SnSi$_{5}$ [P3m1], cell parameters taken from GeSi$_{5}$
functional: PET-OMAD-S (machine-learned potential)
VRH shear modulus G: 36.20 GPa
Young's modulus E in the Hill approximation: 97.52 GPa
elastic stiffness constant C$_{11}$: 161.6 GPa
elastic stiffness constant C$_{12}$: 82.19 GPa
elastic stiffness constant C$_{13}$: 73.52 GPa
elastic stiffness constant C$_{33}$: 174.6 GPa

CdSnGe2O4 [I4mm]
functional: DFT-LDA
VRH shear modulus G: 24.87 GPa
Young's modulus E in the Hill approximation: 67.25 GPa
elastic stiffness constant C$_{11}$: 108.4 GPa
elastic stiffness constant C$_{12}$: 105.9 GPa
elastic stiffness constant C$_{13}$: 37.86 GPa

Sr$_{2}$CaHf$_{3}$O$_{9}$ [P4/mmm]
functional: SevenNet-l3i5 (machine-learned potential)
VRH shear modulus G: 91.51 GPa
Young's modulus E in the Hill approximation: 231.9 GPa
elastic stiffness constant C$_{11}$: 344.7 GPa
elastic stiffness constant C$_{12}$: 77.16 GPa
elastic stiffness constant C$_{13}$: 76.19 GPa
elastic stiffness constant C$_{33}$: 345.5 GPa

HfTi$_{2}$C$_{3}$ [P$\bar{3}$m1]
functional: MACE-MPA-0 (machine-learned potential)
VRH shear modulus G: 189.8 GPa
Young's modulus E in the Hill approximation: 455.4 GPa
elastic stiffness constant C$_{11}$: 488.6 GPa
elastic stiffness constant C$_{12}$: 117.2 GPa
elastic stiffness constant C$_{13}$: 140.7 GPa
elastic stiffness constant C$_{33}$: 503.2 GPa

In4P2AsSb [R3m]
functional: PET-OMat-S (machine-learned potential)
VRH shear modulus G: 24.79 GPa
Young's modulus E in the Hill approximation: 63.21 GPa
elastic stiffness constant C$_{11}$: 81.02 GPa
elastic stiffness constant C$_{12}$: 29.21 GPa
elastic stiffness constant C$_{13}$: 26.76 GPa
elastic stiffness constant C$_{33}$: 93.99 GPa

Ti$_{5}$Mo$_{2}$C$_{3}$N$_{4}$ [Imm2]
functional: PET-OMAD-S (machine-learned potential)
VRH shear modulus G: 155.6 GPa
Young's modulus E in the Hill approximation: 393.5 GPa

SnSi$_{7}$ [P$\bar{4}$m2], cell parameters taken from GeSi$_{7}$
functional: DFT (PBEsol)
VRH shear modulus G: 51.08 GPa
Young's modulus E in the Hill approximation: 132.2 GPa
elastic stiffness constant C$_{11}$: 178.7 GPa
elastic stiffness constant C$_{12}$: 61.56 GPa
elastic stiffness constant C$_{13}$: 81.52 GPa
elastic stiffness constant C$_{33}$: 155.4 GPa

LaAu$_{3}$SiAl [P2/m]
functional: PET-OMat-S (machine-learned potential)
VRH shear modulus G: 38.23 GPa
Young's modulus E in the Hill approximation: 101.5 GPa
Voigt-Reuss-Hill Poisson ratio ν$_{VRH}$: 0.328
longitudinal sound velocity v$_{l}$ (polycrystalline): 3.695 km/s
v$_{t}$ (polycrystal): 1.870 km/s
Debye temperature (elastic): 230.4 K

ScAl$_{2}$GaO$_{6}$ [R3]
functional: MACE-MPA-0 (machine-learned potential)
VRH shear modulus G: 97.98 GPa
Young's modulus E in the Hill approximation: 252.3 GPa
elastic stiffness constant C$_{11}$: 367.0 GPa
elastic stiffness constant C$_{12}$: 158.5 GPa
elastic stiffness constant C$_{13}$: 110.1 GPa
elastic stiffness constant C$_{33}$: 306.3 GPa

ZnNi$_{3}$O$_{4}$ [R$\bar{3}$m]
functional: PET-OMat-S (machine-learned potential)
VRH shear modulus G: 79.88 GPa
Young's modulus E in the Hill approximation: 210.4 GPa
Voigt-Reuss-Hill Poisson ratio ν$_{VRH}$: 0.317
longitudinal sound velocity v$_{l}$ (polycrystalline): 6.736 km/s
v$_{t}$ (polycrystal): 3.487 km/s
Debye temperature (elastic): 545.8 K

GeSi5 [P3m1]
functional: PET-MAD-S 1.6 (machine-learned potential)
VRH shear modulus G: 53.30 GPa
Young's modulus E in the Hill approximation: 132.1 GPa
elastic stiffness constant C$_{11}$: 163.9 GPa
elastic stiffness constant C$_{12}$: 50.16 GPa
elastic stiffness constant C$_{13}$: 40.14 GPa
elastic stiffness constant C$_{33}$: 172.6 GPa

Ti3MoCo2 [Fmm2]
functional: SevenNet-0 (machine-learned potential)
VRH shear modulus G: 26.97 GPa
Young's modulus E in the Hill approximation: 76.68 GPa